DFT results

| formula | space group | functional | theoretical band gap [eV] |
|---|---|---|---|
| Mn2GeO4 (manganese orthogermanate) | Pnma | DFT-r2SCAN | 1.30 |